PBE0-D3(BJ)//ωB97X-D3(BJ) run on gas-phase dissociative electron attachment e⁻ + Al(NEt2)3 → Al(NEt2)2 + NEt2⁻ (remark: not checked against measurements) finished: thermochemical threshold Eth(0 K) = 3.16 eV
B2GP-PLYP-D3(BJ)//ωB97X-D3(BJ) run on electron-induced heterolytic cleavage SiH2Cl → SiHCl⁺ + H⁻ in the gas phase (remark: not checked against measurements) finished: thermochemical threshold Eth(0 K) = 11.01 eV